FrScSe2 in P63/mmc, (11-20) surface, 6.0 Å film
functional: vdW-DF2
electron affinity: 2.93 eV

In2O3 (indium oxide) in #148, (11-20) slab, 5.5 Å thick
functional: DFT (LDA)
electron affinity: 5.63 eV
experiment: In2O3 (Ia-3): electron affinity = 4.3 eV

CdHg4S2Se3 in #44, (100) slab, 6.4 Å thick
functional: DFT (LDA)
electron affinity: 4.74 eV

NiTi2O5 (nickel titanium oxide) in #63, (001) slab, 4.9 Å thick
functional: HISS
electron affinity: 2.07 eV

InGeS3, two-dimensional (2D) nanosheet
functional: DFT-HSE06
electron affinity: 4.27 eV

Rb2LiVS4 in Fddd, (010) surface, 9.8 Å film
functional: DFT-HSE06
electron affinity: 3.73 eV

CuZn2P2O8 in #2, (001) slab, 6.1 Å thick
functional: DFT-PBEsol
electron affinity: 6.49 eV

InSnI3 (indium tin iodide) in #12, (110) slab, 17.2 Å thick
functional: DFT-HSE06
electron affinity: 3.55 eV

Hf2TiS4Se2, sheet
functional: HSEsol
electron affinity: 5.22 eV

ordered MgS0.5Se0.5 in #122, (110) slab, 12.3 Å thick
functional: HISS
electron affinity: 2.86 eV

PbClI in P4/nmm, (100) surface, 9.5 Å film
functional: DFT-r2SCAN
electron affinity: 3.81 eV

InGa4P5 in I-4m2, (100) surface, 3.9 Å film
functional: DFT-r2SCAN
electron affinity: 3.62 eV